According to r2SCAN meta-GGA, interstitial N at the (211) twin boundary in θ-CuAl2 (interstitial site of lowest energy, 1 impurity atom per 0.74 nm²) (remark: not checked against measurements) has an interstitial segregation energy with respect to bulk CuAl2 (negative if segregation is exothermic) of -0.22 eV.
At the r2SCAN meta-GGA level, interstitial F at the metastable form of the coincidence interface of Al-terminated θ-CuAl2(001) with Ta-terminated WC-type TaN(0001) (most stable interstitial configuration, interfacial area of 1.08 nm² per solute, 3:15 surface-cell matching, rotated 15°, strains of 0.1% and -3.7% applied to TaN) (remark: not checked against measurements; an idealized interface, with no sites tried inside the TaN; the clean interface may be only metastable) shows an interstitial segregation energy with respect to bulk CuAl2 (negative if segregation is exothermic) of -0.84 eV.
According to r2SCAN meta-GGA, interstitial O at the coincidence interface of Al-terminated θ-CuAl2(001) with TiN(001) (one impurity atom per 0.72 nm², near-coincidence match of 1:4 surface cells, in-plane rotation 0°, misfit accommodated by straining TiN 0.3% and 0.3%) (remark: not checked against measurements; an idealized interface, with no sites tried inside the TiN) has an energy of the solute at its most stable segregation site minus that at an interstitial site in bulk CuAl2 of -0.26 eV.